Computed values

Within MS-B86bl, C11b AlCr₂ (uniaxial strain ε = +1% along [100]) is found to have a density of electronic states g(E) within roughly 0.2 eV on either side of the Fermi level of 0.770 states/eV per atom and a ⟨vF⟩ of 3.044 10⁵ m/s.

AuAg4 (I4/mmm) was studied in HSE12s, where its density of electronic states g(E) within roughly 0.2 eV on either side of the Fermi level equals 0.204 states/eV per atom.

Within vdW-DF, ordered GaAs₀.₄Sb₀.₆ (R3m) ((0001) biaxial strain, ε = -0.75%) is found to have a density of electronic states g(E) within roughly 0.2 eV on either side of the Fermi level of 0.044 states/eV per atom, a strain energy of 0.914 meV/atom and an average of the two in-plane principal stresses (tension taken as positive) of -0.710 GPa.

Cu₃IrTa₄ (Pmmm) (uniaxial strain ε = +1.5% along [010]) was studied in SG4, where its density of electronic states g(E) within roughly 0.2 eV on either side of the Fermi level equals 0.736 states/eV per atom, its strain energy equals 0.991 meV/atom and its applied uniaxial stress (σ > 0 for tension) equals 1.634 GPa.

Within MS0, Fe₃NiO₆ (Cmmm) (remark: not the ground state) is found to have a density of electronic states g(E) within roughly 0.2 eV on either side of the Fermi level of 0.296 states/eV per atom, a spin polarization near the Fermi level of -56.30 % and a largest single-site spin moment (m_max) of 2.740 Bohr magnetons.

AuSbTe₂ (Amm2) was studied in r²SCAN+rVV10, where its density of electronic states g(E) within roughly 0.2 eV on either side of the Fermi level equals 0.383 states/eV per atom and its ⟨vF⟩ equals 8.863 10⁵ m/s.

Within MS0, MoNi3 (Pmmn) (+2.4% biaxial strain in the (001) plane) is found to have a density of electronic states g(E) within roughly 0.2 eV on either side of the Fermi level of 0.768 states/eV per atom.

hafnium monosilicide (Fm3̄m) was studied in DFT-r2SCAN, where its density of electronic states g(E) within roughly 0.2 eV on either side of the Fermi level equals 0.243 states/eV per atom, its ⟨vF⟩ equals 4.751 10⁵ m/s, its modulus of rigidity (Hill average) equals 51.98 GPa, its E_VRH equals 136.9 GPa, its ΔE relative to Pnma equals 255.4 meV/atom and its Poisson's ratio (Hill) equals 0.317.

Within AM05, Mn2SiGe (P21) is found to have a density of electronic states g(E) within roughly 0.2 eV on either side of the Fermi level of 0.755 states/eV per atom, a spin polarization near the Fermi level of -32.74 % and a largest single-site spin moment (m_max) of 1.077 Bohr magnetons.

Within DFT-HSE06, InCuPdZr (F4̄3m) is found to have a density of electronic states g(E) within roughly 0.2 eV on either side of the Fermi level of 0.257 states/eV per atom and a ⟨vF⟩ of 6.314 10⁵ m/s.

NiCuRu₄ (P3m1) was studied in r²SCAN+rVV10, where its density of electronic states g(E) within roughly 0.2 eV on either side of the Fermi level equals 0.919 states/eV per atom.

ScSe₄ (P4/mcc) was studied in rSCAN, where its density of electronic states g(E) within roughly 0.2 eV on either side of the Fermi level equals 0.318 states/eV per atom.

Within HSEsol, SnInAg₄Sb₂ (P4̄m2) is found to have a density of electronic states g(E) within roughly 0.2 eV on either side of the Fermi level of 0.271 states/eV per atom.

Within mBEEF, ordered Cd₂PdGa₀.₅Al₀.₅ (P6̄m2) is found to have a density of electronic states g(E) within roughly 0.2 eV on either side of the Fermi level of 0.213 states/eV per atom.

FeCo3 (Pm-3m) was studied in v2-sregTM, where its density of electronic states g(E) within roughly 0.2 eV on either side of the Fermi level equals 0.730 states/eV per atom, its ⟨vF⟩ equals 4.043 10⁵ m/s, its spin polarization near the Fermi level equals -60.21 % and its largest single-site spin moment (m_max) equals 2.616 Bohr magnetons.

Within DFT-r2SCAN, Al₄NiSc₂Ge₂ (I4/mmm) is found to have a density of electronic states g(E) within roughly 0.2 eV on either side of the Fermi level of 0.329 states/eV per atom.

Within DFT-r2SCAN, NiPd4Se (C2/m) (on the lattice of Pd4PtSe) is found to have a density of electronic states g(E) within roughly 0.2 eV on either side of the Fermi level of 0.936 states/eV per atom.

SnSi₈C (R3m) (uniaxial strain ε = -0.8% along [112̄0]) was studied in HSEsol, where its density of electronic states g(E) within roughly 0.2 eV on either side of the Fermi level equals 0.096 states/eV per atom, its strain energy equals 0.248 meV/atom and its applied uniaxial stress (σ > 0 for tension) equals -0.822 GPa.

Within AM05, Cd₂Au₂La (I4/mmm) (fixed LaAu₂Zn₂ cell) is found to have a density of electronic states g(E) within roughly 0.2 eV on either side of the Fermi level of 0.488 states/eV per atom.

Within DFT-r2SCAN, Hf3ScP4 (P3m1) is found to have a density of electronic states g(E) within roughly 0.2 eV on either side of the Fermi level of 0.311 states/eV per atom.

Al₂Co₄FeW (R3̄m) was studied in DFT-PBEsol (remark: doubtful: two programs disagree under PBEsol), where its density of electronic states g(E) within roughly 0.2 eV on either side of the Fermi level equals 0.877 states/eV per atom.

Within DFT-PBEsol, FeCo (C2/m) is found to have a density of electronic states g(E) within roughly 0.2 eV on either side of the Fermi level of 1.764 states/eV per atom, a ⟨vF⟩ of 2.281 10⁵ m/s, a spin polarization near the Fermi level of 19.96 % and a largest single-site spin moment (m_max) of 0.397 Bohr magnetons. In the lab, FeCo (Pm-3m) shows an ordered moment of 2.9 μB (for Fe).

Ru2As3N (Pm) was studied in DFT-r2SCAN, where its density of electronic states g(E) within roughly 0.2 eV on either side of the Fermi level equals 0.156 states/eV per atom.

Within DFT-PBEsol, PrRbSe₂ (R3̄m) (remark: doubtful: the run may have ended in a false, metastable or unconverged electronic or spin state) is found to have a density of electronic states g(E) within roughly 0.2 eV on either side of the Fermi level of 2.181 states/eV per atom, a ⟨vF⟩ of 0.419 10⁵ m/s and a largest single-site spin moment (m_max) of 1.936 Bohr magnetons.